With PBE0, we obtain for KSePS (Cc, #9) an average volume per atom of 30 Å^3/atom.